Computed values

With r2SCAN+rVV10, we obtain for monoclinic ordered Zn0.25Cd0.25Hg0.5Se0.25S0.5Te0.25 (space group #6) (remark: doubtful: it includes the strain energy of another functional's geometry) an energy of mixing ΔE_mix (reference states: Cd2Hg2SeS2Te and Zn2Hg2SeS2Te, both in space group Pm) of 1.966 meV atom⁻¹.